Simulation summary

| compound | space group | theory | result |
|---|---|---|---|
| Co2HfIn | Fm-3m | r2SCAN | per-atom electron population of the occupied Co(3d) states 7.8; mean energy of the filled cobalt 3d states measured from the Fermi level -2.23 eV; per-atom electron population of the occupied Hf(5d) states 3.3; mean energy of the filled hafnium 5d states measured from the Fermi level -2.63 eV; per-atom electron population of the occupied In(5s) states 1.1; mean energy of the filled indium 5s states measured from the Fermi level -7.00 eV |
| rhombohedral cobalt neptunium fluoride CoNpF<sub>6</sub> | R-3m, rhombohedral | r2SCAN+U | per-atom electron population of the occupied Co(3d) states 7.1; barycentre of the filled part of the Co 3d band referenced to the valence band edge E<sub>v</sub> -2.03 eV; per-atom electron population of the occupied Np(6d) states 1.1; barycentre of the filled part of the Np 6d band referenced to the valence band edge E<sub>v</sub> -4.40 eV; per-atom electron population of the occupied Np(5f) states 3.6; barycentre of the filled part of the Np 5f band referenced to the valence band edge E<sub>v</sub> -0.81 eV |
| tetragonal intermetallic HfNb<sub>2</sub>Ga<sub>4</sub> | I4/mmm, tetragonal | r2SCAN | per-atom electron population of the occupied Ga(4p) states 2.2; mean energy of the filled gallium 4p states measured from the Fermi level -3.56 eV |
| monoclinic Ba<sub>6</sub>Te<sub>3</sub>SeBr<sub>2</sub> | C2/m, monoclinic | r2SCAN+rVV10 | per-atom electron population of the occupied Se(4p) states 5.4; mean energy of the filled selenium 4p states measured from the Fermi level -3.82 eV; per-atom electron population of the occupied Br(4p) states 5.8; mean energy of the filled bromine 4p states measured from the Fermi level -6.22 eV |
| monoclinic Ca<sub>2</sub>(O<sub>2</sub>)Cl<sub>3</sub> | C2/m, monoclinic | r2SCAN | per-atom electron population of the occupied O(2p) states 4.2; barycentre of the filled part of the O 2p band referenced to the valence band edge E<sub>v</sub> -3.84 eV; per-atom electron population of the occupied Cl(3p) states 5.8; barycentre of the filled part of the Cl 3p band referenced to the valence band edge E<sub>v</sub> -2.05 eV |
| monoclinic CaLaO<sub>2</sub>I | P2<sub>1</sub>/m, monoclinic | r2SCAN+rVV10 | per-atom electron population of the occupied La(5d) states 1.4; barycentre of the filled part of the La 5d band referenced to the valence band edge E<sub>v</sub> -1.75 eV; per-atom electron population of the occupied La(4f) states 0.2; barycentre of the filled part of the La 4f band referenced to the valence band edge E<sub>v</sub> -0.87 eV; per-atom electron population of the occupied O(2p) states 5.0; barycentre of the filled part of the O 2p band referenced to the valence band edge E<sub>v</sub> -1.06 eV |
| cubic Sr<sub>6</sub>Sb<sub>2</sub>ON | Fm-3m, cubic | r2SCAN+rVV10 | per-atom electron population of the occupied N(2p) states 4.9; mean energy of the filled nitrogen 2p states measured from the Fermi level -2.94 eV |
| Ba3Pd2Bi7 | Cmmm | r2SCAN+rVV10 | per-atom electron population of the occupied Bi(6p) states 3.6; mean energy of the filled bismuth 6p states measured from the Fermi level -2.62 eV |
| tetragonal intermetallic PdGaAl<sub>4</sub> | I4<sub>1</sub>/amd, tetragonal | r2SCAN | per-atom electron population of the occupied Pd(4d) states 9.3; mean energy of the filled palladium 4d states measured from the Fermi level -4.75 eV; per-atom electron population of the occupied Ga(4s) states 1.0; mean energy of the filled gallium 4s states measured from the Fermi level -7.49 eV; per-atom electron population of the occupied Ga(4p) states 2.6; mean energy of the filled gallium 4p states measured from the Fermi level -3.83 eV |
| In4AsS3 | I4/mmm | r2SCAN | per-atom electron population of the occupied In(5s) states 1.3; mean energy of the filled indium 5s states measured from the Fermi level -4.95 eV; per-atom electron population of the occupied In(5p) states 1.4; per-atom electron population of the occupied As(4s) states 1.6; mean energy of the filled arsenic 4s states measured from the Fermi level -11.17 eV; per-atom electron population of the occupied As(4p) states 3.7 |
| Rb2KRuO4 | C2 | r2SCAN | per-atom electron population of the occupied Rb(4p) states 5.9; barycentre of the filled part of the Rb 4p band referenced to the valence band edge E<sub>v</sub> -11.84 eV; per-atom electron population of the occupied K(3p) states 5.9; barycentre of the filled part of the K 3p band referenced to the valence band edge E<sub>v</sub> -14.23 eV; per-atom electron population of the occupied Ru(4d) states 5.7; barycentre of the filled part of the Ru 4d band referenced to the valence band edge E<sub>v</sub> -4.85 eV |
| orthorhombic intermetallic Ca<sub>2</sub>CuAu<sub>3</sub> | Fmmm, orthorhombic | r2SCAN | per-atom electron population of the occupied Cu(3d) states 9.9; mean energy of the filled copper 3d states measured from the Fermi level -2.58 eV; per-atom electron population of the occupied Au(5d) states 9.8; mean energy of the filled gold 5d states measured from the Fermi level -4.68 eV |